PET-OMAD-S (machine-learned potential) run on MgGeSbAs [I212121, #24] finished: bulk modulus = 46 GPa
DFT (r2SCAN) run on HfSnS3Se [Imm2] finished: energy of formation = -1.1 eV per atom
DFT (PBEsol) run on CuTeSe [P213] finished: lattice constant a = 6.280 Å, density = 7.242 g/cm³, mean distance to the nearest neighbour = 2.567 Å, shortest distance between two atoms = 2.554 Å
DFT (r2SCAN) run on Cd2Mg2S3Te [R3m, #160], As substitutional on Te (As_Te), site fraction 1/4 finished: substitution energy = 1.6 eV
WC run on AlGaAsSb (010) surface [Pmc21, #26], 14.4-Å-thick slab finished: electron affinity = 4.2 eV
rMS-RPBEl run on L12 Co3V, Au substitutional on vanadium (Au_V), site fraction 1/8 finished: substitution energy = 3.1 eV
DFT (PBEsol) run on Ir2Na2Rb3KBr12 [Cm, #8] finished: energy of formation = -1.3 eV per atom
LDA (VWN) run on Ga3Pt5 [Pbam, #55] finished: density of states within about 0.4 eV of the Fermi level = 0.303 states/eV per atom
DFT (LDA) run on In2Ta3Se6 (10-11) surface [R32, #155], 10.1-Å-thick slab finished: calculated band gap = 0.0 eV
r2SCAN+D3(BJ) run on WSTe [Pmma, #51], 2D sheet, thickness of 3 layers finished: electron affinity = 3.9 eV
DFT (PBEsol) run on Cd6K3Rb3As4P2 [C2/m, #12] finished: volume = 30 Å³ per atom
hybrid DFT (HSE06) run on silver antimony sulfide [Pnma, #62] finished: energy of formation = -0.2 eV per atom [observed: AgSbS2 (phase not stated): formation enthalpy -103 kJ/mol, or -0.267 eV/atom (298 K, EMF)]